Crystal & Symmetry & Functional & Result \\
\hline
Ca$_{2}$AgZn$_{3}$Al$_{4}$ & P-4m2 & r2SCAN meta-GGA & unscreened plasma energy of free electrons 5.98 eV; least unscreened plasma energy over polarisations 5.62 eV; lowest plasmon 12.41 eV; plasmonic quality −ε1/ε2 at 633 nm 0.14; sunlight absorbed by an opaque piece 34 %; daylight through a 10 nm film 26 % \\
LaPd$_{7}$P$_{2}$ & I4/mmm & r2SCAN meta-GGA & reflectance (450 nm) 47 %; reflectance (550 nm) 47 %; reflectance (633 nm) 46 %; reflectance (650 nm) 46 % \\
Nb$_{3}$P & I-4 & r2SCAN meta-GGA & plasma frequency 1.69 eV; rms Fermi velocity 1.65 ×10⁵ m/s; resistivity times mean free path 30.6 ×10⁻¹⁶ Ω m²; lowest plasma frequency 1.63 eV; highest plasma frequency 1.79 eV; resistivity times mean free path along best axis 27.4 ×10⁻¹⁶ Ω m² \\
NiPd$_{2}$ & I4/mmm & r2SCAN meta-GGA & colour CIELAB (L*) 86; colour CIELAB (a*) 0.00; colour CIELAB (b*) 5; colour CIELAB (C*) 5 \\
Ta$_{3}$MoZn$_{8}$ & P3m1 & r2SCAN meta-GGA & electrons per atom (filled shells, Ta 5d) 4.6; band centre from the Fermi level (filled shells, Ta 5d) -1.77 eV; electrons per atom (filled shells, Mo 4d) 5.8; band centre from the Fermi level (filled shells, Mo 4d) -1.72 eV; electrons per atom (filled shells, Zn 3d) 9.9; band centre from the Fermi level (filled shells, Zn 3d) -7.59 eV \\
YCu$_{3}$Rh$_{4}$O$_{12}$ & Im-3 & r2SCAN+U & electrons per atom (filled shells, Y 4d) 1.1; band centre from the Fermi level (filled shells, Y 4d) -4.16 eV; electrons per atom (filled shells, Cu 3d) 9.2; band centre from the Fermi level (filled shells, Cu 3d) -3.83 eV; electrons per atom (filled shells, Rh 4d) 7.0; band centre from the Fermi level (filled shells, Rh 4d) -3.38 eV \\
Tl$_{3}$Cd$_{2}$I$_{7}$ & Pbam & r2SCAN+rVV10 & electron mass (along c) 0.25 m_e; electron mass (along b) 0.32 m_e; electron mass (along a) 0.34 m_e \\
Am$_{6}$VO$_{12}$ & R-3 & r2SCAN meta-GGA & mean Bader basin volume (Am) 17.0 Å³; mean Bader basin volume (V) 7.0 Å³; mean Bader basin volume (O) 13.2 Å³ \\